Ga2Te3 (Cc) by PBE -> cell parameter a 7.355 Å, b-axis length 12.90 Å, lattice constant c 7.326 Å, calculated density 5.273 g/cm^3, mean nearest-neighbour distance 2.638 Å, conventional unit cell angle β 108.8 deg [lab value: Ga2Te3 (sphalerite, F-43m): density = 5.75 g/cm³]
Cr3AlO4Cl4 (Amm2), sheet, 2 layers by rev-vdW-DF2 (remark: doubtful) -> electron affinity χ 4.96 eV
Fe2AsI (P4mm) by PBE+rVV10L -> net magnetic moment μ 1.15 μB/atom
RuO2 (ruthenium(IV) oxide) (I41/amd) by LDA -> DOS within ~0.4 eV of E_F 0.676 states/eV per atom